DFT results

With r2SCAN+D3(BJ), we obtain for Mo3SSe5 (Cm, No. 8) (+1.5% biaxial strain in the (001) plane) a longest distance from Mo to its first shell of neighbours of 2.541 Å and a strain normal to the (001) plane of -0.473 %.

Calculations on Mo3Se6TaTe2 (Cm, No. 8) (+1% uniaxial strain along [100]) with r2SCAN+D3(BJ) yield a longest distance from Mo to its first shell of neighbours of 2.728 Å and a mean transverse strain of -0.098 %.

With r2SCAN, we obtain for intermetallic NbW2Mo4 (C2/m, No. 12) (-0.8% uniaxial strain along [001]) a longest distance from Mo to its first shell of neighbours of 2.805 Å and a mean transverse strain of 0.254 %.

With r2SCAN, we obtain for B19 MoRh (Pmma, No. 51) (-1.2% uniaxial strain along [100]) a longest distance from Mo to its first shell of neighbours of 2.791 Å and a mean transverse strain of 0.327 %.

Calculations on MnP-type molybdenum monoarsenide (-2% biaxial strain in the (001) plane) with r2SCAN yield a longest distance from Mo to its first shell of neighbours of 2.689 Å and a strain normal to the (001) plane of 1.733 %.

Calculations on tungsten titanium molybdenum sulfide (WTiMo2S8) (Imm2, No. 44) (+2.4% uniaxial strain along [001]) with r2SCAN+D3(BJ) yield a longest distance from Mo to its first shell of neighbours of 2.435 Å and a mean transverse strain of -0.438 %.

With HSE06, we obtain for Sr3MoO6 (C2/m) (-2.25% uniaxial strain along [010]) a longest distance from Mo to its first shell of neighbours of 1.923 Å and a mean transverse strain of 0.636 %.

Calculations on orthorhombic perovskite strontium molybdate(IV) (Imma, No. 74) (+1.5% uniaxial strain along [001]) with PBEsol yield a longest distance from Mo to its first shell of neighbours of 1.983 Å and a mean transverse strain of -0.528 %.

With r2SCAN, we obtain for yttrium molybdenum oxide (Y5Mo2O12) (C2/m, No. 12) (+1.5% uniaxial strain along [100]) a longest distance from Mo to its first shell of neighbours of 2.113 Å and a mean transverse strain of -0.434 %.

With r2SCAN+rVV10, we obtain for molybdenum trioxide-II (P2_1/m, No. 11) (+3% uniaxial strain along [100]) a longest distance from Mo to its first shell of neighbours of 1.944 Å and a mean transverse strain of -0.769 %.

Calculations on zirconium molybdenum tungsten nitride (Zr6MoWN12) (Cm, No. 8) (+1.5% uniaxial strain along [010]) with r2SCAN yield a longest distance from Mo to its first shell of neighbours of 1.884 Å and a mean transverse strain of -0.322 %.

With r2SCAN, we obtain for intermetallic MoRh2Pt (Pmm2, No. 25) a longest distance from Mo to its first shell of neighbours of 2.789 Å.

Calculations on intermetallic Mo4Co3Ir (Pmm2, No. 25) (at 4 GPa) with r2SCAN yield a longest distance from Mo to its first shell of neighbours of 2.737 Å and a change in volume of -1.337 %.

With r2SCAN, we obtain for Nb2MoO8 (Cmm2) (at 2.5 GPa) a longest distance from Mo to its first shell of neighbours of 1.897 Å and a change in volume of -1.561 %.

With r2SCAN+D3(BJ), we obtain for W3MoSe4Te4 (Cm) (-1% uniaxial strain along [100]) a longest distance from Mo to its first shell of neighbours of 2.711 Å and a mean transverse strain of 0.075 %.

Calculations on intermetallic W2MoCo3 (Pmm2, No. 25) (at 1.5 GPa) with r2SCAN yield a longest distance from Mo to its first shell of neighbours of 2.921 Å and a change in volume of -0.522 %.

With r2SCAN, we obtain for intermetallic Mo4WAl (C2/m, No. 12) (-1% biaxial strain in the (001) plane) a longest distance from Mo to its first shell of neighbours of 3.231 Å and a strain normal to the (001) plane of 0.839 %.

Calculations on MoSSe3W (Pm, No. 6) (+0.8% uniaxial strain along [010]) with r2SCAN+D3(BJ) yield a longest distance from Mo to its first shell of neighbours of 2.536 Å and a mean transverse strain of -0.139 %.

With r2SCAN, we obtain for intermetallic V6Cr2Mo3In (Immm, No. 71) (at 6 GPa) a longest distance from Mo to its first shell of neighbours of 3.029 Å and a change in volume of -2.647 %.

Calculations on intermetallic MoRu3Ni2 (Amm2, No. 38) (-2% uniaxial strain along [100]) with r2SCAN yield a longest distance from Mo to its first shell of neighbours of 2.764 Å and a mean transverse strain of 0.594 %.

With r2SCAN, we obtain for W2Mo (Cmcm) (+0.8% biaxial strain in the (001) plane) a longest distance from Mo to its first shell of neighbours of 2.763 Å and a strain normal to the (001) plane of -0.682 %.

Calculations on ordered Mo0.75W0.25O3 (Cm, No. 8) (+3% biaxial strain in the (001) plane) with r2SCAN+rVV10 yield a longest distance from Mo to its first shell of neighbours of 2.263 Å and a strain normal to the (001) plane of -3.727 %.

Calculations on Ta2MoO8 (Cmm2) with r2SCAN yield a longest distance from Mo to its first shell of neighbours of 1.908 Å.

With r2SCAN, we obtain for titanium hafnium molybdenum carbide (Ti2HfMoC4) (C2/m, No. 12) (-0.75% biaxial strain in the (001) plane) a longest distance from Mo to its first shell of neighbours of 2.196 Å and a strain normal to the (001) plane of 0.387 %.